Simulation summary

Within BEEF-vdW, stage-1 RbC₈ is found to have a longitudinal sound speed c_l of 8.54 km s⁻¹, a transverse sound velocity v_t of 5.22 km s⁻¹ and a Debye temperature (Θ_D) of 279 K. Experiment gives it a Debye temperature of 361.9 K (calorimetric, low-temperature calorimetry).
full-Heusler Ni₂HfSn was studied in rev-vdW-DF2, where its longitudinal sound speed c_l equals 4.48 km s⁻¹, its transverse sound velocity v_t equals 2.09 km s⁻¹ and its Debye temperature (Θ_D) equals 278 K. Experimentally, it has a Debye temperature of 280 K (Heusler).
diamond-cubic Ge (space group Fd-3m) was studied in optB86b-vdW, where its longitudinal sound speed c_l equals 4.92 km s⁻¹, its transverse sound velocity v_t equals 3.01 km s⁻¹ and its Debye temperature (Θ_D) equals 344 K. Experiment gives it a longitudinal speed of sound of 5.41 km/s, a transverse speed of sound of 3.1 km/s (293 K) and a Debye temperature of 370 K (diamond).
Within rVV10, SmPd₂Al₃ (space group P6/mmm, hexagonal) is found to have a longitudinal sound speed c_l of 5.31 km s⁻¹, a transverse sound velocity v_t of 2.95 km s⁻¹ and a Debye temperature (Θ_D) of 371 K.